DFT results

compound	theory	structural energy difference relative to the P6222 form [meV atom⁻¹]
low cristobalite (SiO<sub>2</sub>)	DFT-PBE	-11.48